With DFT-PBEsol, we obtain for BaLa2Ni2O7 [#139] a D_calc of 7.21 g cm⁻³ and a N(EF) of 0.27 per eV per atom.
Calculations on NaCd2InS4 [#8] with r2SCAN+rVV10 yield a D_calc of 3.98 g cm⁻³, an energy above the lowest-energy combination of other phases of 77 meV atom⁻¹ and a cohesion energy of 3.22 eV/atom.
Calculations on CsCrCl3 [C2/c] with r2SCAN+rVV10 yield a D_calc of 3.56 g cm⁻³, an energy above the lowest-energy combination of other phases of -10 meV atom⁻¹ and a cohesion energy of 3.58 eV/atom.
With r2SCAN+U, we obtain for LiMnGa2O5 [#12] a D_calc of 5.08 g cm⁻³ and an energy above the lowest-energy combination of other phases of 38 meV atom⁻¹.